First-principles data

## D023 zirconium trialuminide (space group I4/mmm, #139), substitutional Hg on the Al site (site 3 of 3), 8.33% Hg-doped
PBEsol results
density of states within about 0.4 eV of the Fermi level: 0.302 states/eV per atom

## calcium orthostannate (Ca2SnO4) (space group Pbam, #55), (0 1 0) facet, 14.5 Å thick film
PET-MAD-S 1.6 (machine-learned potential) results
surface energy: 1.5 J/m2

## ZrSi5N8 (space group I-4, #82), neutral N-site vacancy (next to 2 Si), 28-atom supercell, elemental reference states
PBEsol results
remark: doubtful: it includes the strain energy of another functional's geometry
formation energy: 2.9 eV

## Ga2Al3P2As3 (space group Imm2), (100) surface, 4.0 Å film
PBE results
ionization energy: 5.6 eV